We ran PBE+D3(BJ) on rhombohedral Ca<sub>2</sub>N (No. 166) and found that its DOS near E<sub>F</sub> (about ±0.2 eV) is 0.316 states/eV per atom and its average Fermi velocity is 4.387 10⁵ m/s. We ran PBE+D3(BJ) on trigonal GaAuS<sub>2</sub> (No. 156) (remark: doubtful) and found that its DOS near E<sub>F</sub> (about ±0.2 eV) is 0.113 states/eV per atom.